We ran r2SCAN+rVV10 on monoclinic Hf0.5Zr0.5O2, space group P21/c, doped with cadmium (3.12% of cation sites) and containing 1.56% compensating oxygen vacancies (cell and ions relaxed to zero stress, single Zr16Hf15CdO63 SQS cell) and found that its mean Z* of Cd is 2.45 e, its mean Z* of Hf is 5.16 e, its mean Z* of Zr is 5.24 e and its mean Z* of O is -2.60 e.